Computed values

According to ωB97M-V/SMD//B3LYP-D4, the transition state in the aqueous oxidation of the Ge-Ge bond of GeH2(GeH3)-GeH3 (a cluster model of germanium) by HO2⁻ (6 further explicit waters, etchant at 1 mol/L, one-step oxidation; at this point: 2 Ge-O bonds form, Ge-Ge breaks and O-O breaks) (remark: probably too high, as this functional overestimates saddles with a long O-O bond) has a Ge-Ge Wiberg bond order (bond to the leaving group) of 0.69, an intrinsic atomic orbital charge on the central Ge of 0.14 e, an intrinsic atomic orbital charge on the leaving Ge of 0.46 e and a Ge-O Wiberg bond order (forming bond) of 0.23. According to ωB97M-V/SMD//B3LYP-D4, the transition state in the aqueous oxidation of the Ge-Ge bond of GeH2(GeH3)-GeH3 (a cluster model of germanium) by peracetic acid (3 further explicit waters, etchant at 1 mol/L, one-step oxidation; at this point: 2 Ge-O bonds form, Ge-Ge breaks, O-O breaks and H transfer) (remark: probably too high, as this functional overestimates saddles with a long O-O bond) has a Ge-Ge Wiberg bond order (bond to the leaving group) of 0.73, an intrinsic atomic orbital charge on the central Ge of 0.24 e, an intrinsic atomic orbital charge on the leaving Ge of 0.37 e and a Ge-O Wiberg bond order (forming bond) of 0.23. At the ωB97M-V/SMD//B3LYP-D4 level, aqueous Ge(OH)-Ge at a corner of a ten-atom cage cut from germanium and capped with H, as on a (111) face (reactant, before attack at the bond written as a dash) shows a Ge-Ge Wiberg bond order (bond to the leaving group) of 0.95, an intrinsic atomic orbital charge on the central Ge of 0.48 e, an intrinsic atomic orbital charge on the leaving Ge of 0.14 e, a HOMO energy of -8.569 eV and a LUMO energy (may be a diffuse state) of 0.676 eV.